Calculated properties

compound & space group & case & theory & calculated energy band gap [eV] \\
\hline
MnFePtNi5 & P4/mmm & -2% biaxial strain in the (100) plane & optB88-vdW & 0.0 \\